| Compound | Symmetry | Case | Functional | Remark | VBM depth below vacuum [eV] |
|---|---|---|---|---|---|
| In3P2As | C2 | (100) surface, 12.6 Å film | HSEsol | - | 5.46 |
| InGa3Se4 | - | sheet | r2SCAN | doubtful | 6.14 |
| MoTe2 | - | Cr substituting for Mo in a sheet, 1 in 12 | HSE06 | - | 5.24 |
| Pb4Cd2Se5Te | No. 164 | (10-10) face, film 3.7 angstroms in thickness | HSE06 | - | 5.29 |
| RbK2I3 | No. 71 | (010) face, film 10.7 angstroms in thickness | HSE06 | - | 6.31 |
| Sn2PtSe6 | No. 12 | 2D sheet, N = 2 layers | LDA | - | 5.77 |
| CdSn3Se4 | No. 166 | (10-10) face, film 4.8 angstroms in thickness | HSE06 | doubtful: the cells may differ in a second way, such as a distortion that only some of them made, so their differences needn't come from the stated change | 4.61 |
| SrCa2Te3 | No. 71 | (010) face, film 6.4 angstroms in thickness | r2SCAN | - | 4.99 |
| ordered Hg0.6Zn0.4Te | No. 5 | (100) face, film 5.0 angstroms in thickness | optB88-vdW | - | 5.02 |
| SrZrO3 | No. 15 | (001) face, film 5.5 angstroms in thickness | HSE06 | - | 6.86 |
| Mg4MnSTe4 | No. 82 | (100) face, film 14.7 angstroms in thickness | r2SCAN | - | 5.28 |
| Li2HfCl6 | No. 148 | 2D sheet, N = 3 layers | HISS | - | 9.64 |
| orthorhombic antiperovskite Ba3GeO | - | (100) face, film 3.8 angstroms in thickness | r2SCAN | - | 2.09 |
| InGaAl2P2Sb2 | No. 8 | (010) face, film 10.4 angstroms in thickness | PBEsol | - | 4.66 |
| Li2WO4-IV | - | (100) face, film 9.8 angstroms in thickness | vdW-DF-C09 | - | 5.78 |
| Cs2SCl4Br2 | No. 139 | (100) face, film 11.1 angstroms in thickness | HSE06 | - | 6.80 |